Benchmark for ScCuSi (Pnma)

### Density
| source | value | notes |
|---|---|---|
| measured | 4.81 g/cm³ | TiNiSi type, X-ray density, X-ray diffraction |
| DFT (PBE) | 4.8 g/cm³ | calculated |
| r²SCAN+rVV10 | 4.9 g/cm³ | calculated |
| derived from the RPA on the volume (on r²SCAN's orbitals) | 4.84 g/cm³ | calculated |
| r2SCAN meta-GGA | 4.87 g/cm³ | calculated |